CaNaP in P-62m, No. 189
functional: PET-OMAD-S+D3(BJ) (machine-learned potential)
remark: without LO-TO splitting
highest-frequency Γ mode without LO–TO splitting: 316 1/cm